DFT results

crystal & symmetry & system & method & result \\
\hline
lapieite (CuNiSbS3) & - & (100) face, spin-restricted & r2SCAN & surface formation energy 0.44 J m⁻² \\
Ti5InSb2 & I4/mcm & - & r2SCAN & magnetic moment 0.00 Bohr magnetons per atom \\
Sc2Mg2Co(001) slab & I4/mmm & - & r2SCAN+rVV10 & electron work function 3.21 eV \\
Mg2PdAg & P4/mmm & - & r2SCAN & formation enthalpy -0.47 eV/atom \\
ZnSc2Se4 & Fd-3m & - & DD-r2SCANH with spin-orbit coupling & DD-r2SCANH minimum direct gap minus fundamental gap 0.00 eV \\
Ba2W2N5(001) slab & C2/m & - & r2SCAN & electron work function 1.37 eV \\
Cu2MgGeTe4 & I-42m & - & r2SCAN & largest eigenvalue of κ_lat (r2SCAN, phonon BTE, T = 300 K) 6.86 W/m-K \\
Cu2MgSiTeS3 & Cm & - & r2SCAN & density ρ 4.08 g/cm^3; E_compound − E_competing phases 71 meV/atom; atomization energy per atom 3.84 eV/atom \\